{"formula": "BeCu₂GeTe₄", "sg": "I-4", "xc": "r2SCAN + spin-orbit coupling", "remark": "The undoped crystal's own electrons and holes change the coefficient by 10 μV/K or more up to 10¹⁹ per cm³ at 300 K, up to 10²⁰ at 600 K and up to 10²⁰ at 900 K, and the second set's often at heavier doping and lower temperature too. Those values, of which some even have their sign reversed, hang on the gap, and on giving electrons and holes the same relaxation time. r2SCAN usually makes a gap too narrow. HSE06 gives these bands a gap of 0.52 eV", "undoped Seebeck coefficient (300 K) [μV/K]": -38, "undoped Seebeck coefficient (600 K) [μV/K]": -28, "undoped Seebeck coefficient (900 K) [μV/K]": -11}
{"formula": "Sn₄SrTe₅", "sg": "Immm", "case": "electrons as charge carriers", "xc": "HSE06 + spin-orbit coupling", "Seebeck coefficient at 900 K (doping 1e+18 per cm³) [μV/K]": -133, "Seebeck coefficient at 900 K (doping 1e+19 per cm³) [μV/K]": -378, "Seebeck coefficient at 900 K (doping 1e+20 per cm³) [μV/K]": -231, "Seebeck coefficient at 900 K (doping 1e+21 per cm³) [μV/K]": -118}
{"formula": "ordered YAgTe₁.₅S₀.₅", "sg": "Cm", "xc": "r2SCAN+rVV10 and r2SCAN", "largest longitudinal e [C/m²]": 0.30, "largest longitudinal d [pC/N]": 4.8, "largest shear d [pC/N]": 10.3, "size of hydrostatic d [pC/N]": 1.9, "largest longitudinal g [mV m/N]": 27.0, "largest thickness coupling k2 [%]": 0.6}
{"formula": "zinc monoselenide", "sg": "R3m", "case": "at 300 K", "xc": "r²SCAN", "lattice thermal conductivity (a) [W/(m K)]": 16, "lattice thermal conductivity (b) [W/(m K)]": 16, "lattice thermal conductivity (c) [W/(m K)]": 14, "expt.": "ZnSe (F-43m): thermal conductivity = 0.19 W/(cm K) (298 K), thermal conductivity = 18 W/(m K) (polycrystal, CVD)"}
{"formula": "monoclinic BiSrO₃", "case": "p-type transport", "xc": "HSE06 + spin-orbit coupling", "Seebeck coefficient at 300 K (doping 1e+18 per cm³) [μV/K]": 630, "Seebeck coefficient at 300 K (doping 1e+19 per cm³) [μV/K]": 432, "Seebeck coefficient at 300 K (doping 1e+20 per cm³) [μV/K]": 236, "Seebeck coefficient at 300 K (doping 1e+21 per cm³) [μV/K]": 75}
{"formula": "ScAuO₂", "sg": "R-3m", "case": "at 300 K", "xc": "r²SCAN", "frequency below which heat is carried in 100 nm grains (50%) [cm-1]": 113, "frequency below which heat is carried in 100 nm grains (90%) [cm-1]": 296}
{"formula": "BiSrO₂F", "sg": "P2₁/m", "case": "at 300 K", "xc": "r²SCAN", "median speed (heat carriers along the best direction) [km/s]": 1.8, "median lifetime (heat carriers along the best direction) [ps]": 6.2}
{"formula": "Ba₂YbB₂O₆Cl", "sg": "P2₁/m", "case": "at 300 K", "xc": "r²SCAN", "lattice thermal conductivity [W/(m K)]": 1.6, "isotopically pure lattice thermal conductivity [W/(m K)]": 1.6, "lattice thermal conductivity in 100 nm grains [W/(m K)]": 1.3, "lattice thermal diffusivity [mm²/s]": 0.85, "isochoric heat capacity [MJ/(m³ K)]": 1.90, "heat capacity weighted anharmonic linewidth percent of frequency": 3.3}
{"formula": "HfGe₂F₈", "sg": "C2/m", "case": "electrons as charge carriers", "xc": "r2SCAN + spin-orbit coupling", "highest power factor over relaxation time (300 K) [×10¹⁰ W/(m K² s)]": 19, "highest power factor over relaxation time (600 K) [×10¹⁰ W/(m K² s)]": 33, "highest power factor over relaxation time (900 K) [×10¹⁰ W/(m K² s)]": 38}
{"formula": "NbRhSn", "sg": "F-43m", "case": "electrons", "xc": "HSE06 + spin-orbit coupling", "Seebeck coefficient at 300 K (doping 1e+18 per cm³) [μV/K]": -437, "Seebeck coefficient at 300 K (doping 1e+19 per cm³) [μV/K]": -245, "Seebeck coefficient at 300 K (doping 1e+20 per cm³) [μV/K]": -90, "Seebeck coefficient at 300 K (doping 1e+21 per cm³) [μV/K]": -30}
{"formula": "CdC2O2N2H6I2", "sg": "P-1", "case": "electrons", "xc": "r2SCAN + spin-orbit coupling", "Seebeck coefficient at 900 K (doping 1e+18 per cm³) [μV/K]": -718, "Seebeck coefficient at 900 K (doping 1e+19 per cm³) [μV/K]": -520, "Seebeck coefficient at 900 K (doping 1e+20 per cm³) [μV/K]": -322, "Seebeck coefficient at 900 K (doping 1e+21 per cm³) [μV/K]": -130}
{"formula": "Cr₄FeMgO₈", "sg": "Cm", "case": "at 300 K", "xc": "r2SCAN+U", "median free path (heat carriers) [nm]": 180, "median speed (heat carriers) [km/s]": 4.1, "median lifetime (heat carriers) [ps]": 35}